Cu2 In2 S3 Se3 Sr2 [Cm, #8] by r²SCAN (remark: doubtful) => hole mass (harmonic mean over directions) 1.237 m_e
BeS [P-3m1] by r2SCAN+D3(BJ) => hole mass (harmonic mean over directions) 0.806 m_e, shear modulus (Hill average) 25.20 GPa, Young's modulus (Hill average) 63.55 GPa, elastic constant C11 174.4 GPa, elastic constant C12 49.70 GPa, elastic constant C13 6.21 GPa
N2 S1 Se1 Sr5 [Cm, #8] by GLLB-SC => hole mass (harmonic mean over directions) 2.457 m_e
Au3 S4 Ta1 [P-43m, #215] by r²SCAN => hole mass (harmonic mean over directions) 0.515 m_e, shear modulus (Hill average) 18.53 GPa, Young's modulus (Hill average) 47.66 GPa, elastic constant C11 76.48 GPa, elastic constant C12 17.48 GPa, elastic constant C44 13.45 GPa
C3 Ca2 [Pnnm, #58] by GLLB-SC => hole mass (harmonic mean over directions) 1.457 m_e
Mn1 O4 Pd1 [C2/m, #12], 2D sheet, thickness 1 layer by HSE (remark: not the ground state) => hole mass (harmonic mean over directions) 4.412 m_e, largest spin moment on one atom 2.838 μB
Al5 As1 Ga1 P5 [R3, #146] by r²SCAN => hole mass (harmonic mean over directions) 0.425 m_e, median energy of the optical transitions 5.160 eV, energy of mixing from Ga6AsP5 and Al6AsP5 in the R3 structure 3.526 meV/atom
Ca1 In1 O4 Sc1 [Cmc21, #36] by r²SCAN => hole mass (harmonic mean over directions) 4.853 m_e, energy of mixing from CaSc2O4 and CaIn2O4 in the Cmcm structure 15.38 meV/atom
MgAsP [Pna21] by GGA-PBEsol => hole mass (harmonic mean over directions) 0.854 m_e, shear modulus (Hill average) 18.55 GPa, Young's modulus (Hill average) 49.55 GPa, energy of mixing from MgP2 and MgAs2 in the Pna21 structure 23.45 meV/atom, Poisson's ratio (Hill average) 0.336, longitudinal speed of sound in a polycrystal 5.101 km/s
In1 N6 Sc2 Y3 [C2/m, #12] by r2SCAN+D3(BJ) => hole mass (harmonic mean over directions) 0.487 m_e
Cu1 In1 Se3 Sr1 [P21/m, #11] by r2SCAN+D3(BJ)-ATM (remark: doubtful) => hole mass (harmonic mean over directions) 0.835 m_e
Bi1 S2 Sb3 Se4 [Pm, #6] by r2SCAN+D3(BJ) (remark: doubtful) => hole mass (harmonic mean over directions) 0.450 m_e
K1 Nb2 O9 Rb2 Ta1 [P3m1, #156] by AM05 => hole mass (harmonic mean over directions) 1.606 m_e, energy of mixing from Rb2KNb3O9 and Rb2KTa3O9 in the P3m1 structure 2.185 meV/atom
Li6 Nb1 O8 Ta1 [P-1, #2] by MS-B86bl => hole mass (harmonic mean over directions) 1.307 m_e
Cd6 S9 Se1 Te2 Zn6 [P31m, #157] by rev-vdW-DF2 => hole mass (harmonic mean over directions) 0.264 m_e
Hf5 S2 Se10 Zr1 [P1, #1] by rev-vdW-DF2 => hole mass (harmonic mean over directions) 0.302 m_e, energy of mixing from Zr3SSe5 and Hf3SSe5 in the P31m structure 0.245 meV/atom
KRb5Br6 [Cm] by r²SCAN (remark: doubtful) => hole mass (harmonic mean over directions) 1.629 m_e
Ba2 H2 Se1 Te3 Y2 [Fmmm, #69] by r²SCAN => hole mass (harmonic mean over directions) 0.330 m_e, energy of mixing from BaYSe2H and BaYTe2H in the P4/mmm structure 11.44 meV/atom
Co8 P8 Se3 Te5 [P1, #1] by r2SCAN+rVV10 => hole mass (harmonic mean over directions) 0.482 m_e, energy of mixing from CoPSe and CoPTe in the Pbca structure 20.55 meV/atom
Cd1 Se1 Te2 Zn2 [I-4m2, #119] by r2SCAN+D4 => hole mass (harmonic mean over directions) 0.233 m_e
Fr2 Mg1 S1 Se1 [Ima2, #46] by r²SCAN => hole mass (harmonic mean over directions) 1.429 m_e, energy of mixing from Fr2MgS2 and Fr2MgSe2 in the Ibam structure 3.319 meV/atom
Cs2 Rb2 Se1 Te1 [Imma, #74] by GGA-PBEsol (remark: doubtful) => hole mass (harmonic mean over directions) 2.154 m_e
ordered ZrS1.75Se0.25 [Cm, #8], 2D sheet, thickness 1 layer by r2SCAN+D3(BJ) => hole mass (harmonic mean over directions) 0.270 m_e
GeC7 [Cm] by r²SCAN => hole mass (harmonic mean over directions) 0.518 m_e, energy of mixing from Ge and C in the P63/mmc structure 659.9 meV/atom